First-principles data

r²SCAN+rVV10 predicts that HgIn4Te3 (P2/c) has a Hg RMS displacement per axis at 298 K of 0.150 Å, an In RMS displacement per axis at 298 K of 0.151 Å and a Te RMS displacement per axis at 298 K of 0.129 Å.

HSE06+SOC predicts that electrons in monoclinic B$_{3}$Ca$_{5}$FO$_{9}$ (Cm) has a S (600 K, doping 1e+18 cm⁻³) of -512 uV/K, a S (600 K, doping 1e+19 cm⁻³) of -316 uV/K and a S (600 K, doping 1e+20 cm⁻³) of -138 uV/K.

r²SCAN predicts that triclinic LiC$_{5}$H$_{3}$O$_{2}$N$_{4}$·2H$_{2}$O (P1) has a refractive index with the optical electric field at polar angle 76° from the z-axis and azimuthal angle 42° from the x-axis of 1.423, a refractive index with the optical electric field at polar angle 28° from the z-axis and azimuthal angle 159° from the x-axis of 1.742 and a refractive index with the optical electric field at polar angle 66° from the z-axis and azimuthal angle −54° from the x-axis of 1.784.

HSE06+SOC predicts that electrons in beta-LiAl (Fd-3m) has a peak τ-scaled power factor σS²/τ at 300 K of 12 ×10¹⁰ W/(m K² s), a peak τ-scaled power factor σS²/τ at 600 K of 38 ×10¹⁰ W/(m K² s) and a peak τ-scaled power factor σS²/τ at 900 K of 66 ×10¹⁰ W/(m K² s).

HSE06+SOC predicts that holes in monoclinic C$_{2}$H$_{4}$N$_{8}$O$_{2}$Rb$_{2}$ (P2$_{1}$/c) has a peak τ-scaled power factor σS²/τ at 300 K of 9.6 ×10¹⁰ W/(m K² s), a peak τ-scaled power factor σS²/τ at 600 K of 13 ×10¹⁰ W/(m K² s) and a peak τ-scaled power factor σS²/τ at 900 K of 14 ×10¹⁰ W/(m K² s).

r²SCAN predicts that BiMg2IrO8 (Cmmm) has a mean on-site interatomic force constant (IFC) for Bi of 384 N/m, a mean on-site interatomic force constant (IFC) for Mg of 147 N/m, a mean on-site interatomic force constant (IFC) for Ir of 869 N/m and a mean on-site interatomic force constant (IFC) for O of 223 N/m.

r²SCAN gives orthorhombic Mg$_{5}$SSe$_{4}$ (Immm) a Mg RMS displacement per axis at 298 K of 0.104 Å, a Se RMS displacement per axis at 298 K of 0.085 Å and a S RMS displacement per axis at 298 K of 0.088 Å.

r²SCAN predicts that AgGaOS (P21/c) (remark: has imaginary modes) has a high-frequency relative permittivity of 5.39, an ionic permittivity of 4.21, a refractive index (RI) of 2.32, a birefringence Δn of 0.205, a normal-incidence reflectivity from ε$_{∞}$ of 0.158 and an electronic polarizability α$_{e}$ of 10.4 Å³ per formula unit.

r²SCAN+SOC gives electrons in tetragonal O$_{5}$Se$_{2}$Ti$_{2}$Y$_{2}$ (I4/mmm) (remark: The undoped crystal's own electrons and holes change the coefficient by 10 μV/K or more up to 10¹⁹ per cm³ at 600 K and up to 10²⁰ at 900 K, and the second set's often at heavier doping and lower temperature too. Those values hang on the gap, and on giving electrons and holes the same relaxation time. r2SCAN usually makes a gap too narrow. HSE06 gives these bands a gap of 1.13 eV) a peak τ-scaled power factor σS²/τ at 300 K of 9.2 ×10¹⁰ W/(m K² s), a peak τ-scaled power factor σS²/τ at 600 K of 18 ×10¹⁰ W/(m K² s) and a peak τ-scaled power factor σS²/τ at 900 K of 25 ×10¹⁰ W/(m K² s).

r²SCAN+SOC predicts that electrons in triclinic Ca$_{2}$Mg(PO$_{4}$)$_{2}$·2H$_{2}$O (P-1) has a S (600 K, doping 1e+18 cm⁻³) of -492 uV/K, a S (600 K, doping 1e+19 cm⁻³) of -297 uV/K and a S (600 K, doping 1e+20 cm⁻³) of -123 uV/K.

r²SCAN+U+rVV10 predicts that monoclinic F$_{2}$FeN (C2/m) has an atomic volume of 16.1 Å^3/atom.

r²SCAN predicts that orthorhombic BeCdSe$_{2}$ (Pna2$_{1}$) has a single-crystal elastic constant C44 of 26.8 GPa, a single-crystal elastic constant C55 of 23.4 GPa and a single-crystal elastic constant C66 of 30.3 GPa.

HSE06+SOC gives electrons in BaSrMgP2 (Cmc21) a max. power factor/τ (Seebeck magnitude ≥ 100 μV/K, T = 300 K) of 3.9 ×10¹⁰ W/(m K² s) and a max. power factor/τ (Seebeck magnitude ≥ 100 μV/K, T = 600 K) of 23 ×10¹⁰ W/(m K² s).

r²SCAN predicts that TlV5S8 (Cm) has a mean vibrational wavenumber of the Tl sublattice of 36 cm-1, a mean vibrational wavenumber of the V sublattice of 213 cm-1 and a mean vibrational wavenumber of the S sublattice of 262 cm-1.

r²SCAN gives orthorhombic BaLu$_{2}$S$_{4}$ (Pnma) (at 600 K) a phonon frequency below which 50% of the heat is carried for a grain size of 100 nm of 50 cm-1 and a phonon frequency below which 90% of the heat is carried for a grain size of 100 nm of 108 cm-1.

r²SCAN+rVV10 gives orthorhombic AsBaMgSbSr (Cmc2$_{1}$) (at 300 K) a phonon frequency below which 50% of the heat is carried for a grain size of 100 nm of 51 cm-1 and a phonon frequency below which 90% of the heat is carried for a grain size of 100 nm of 105 cm-1.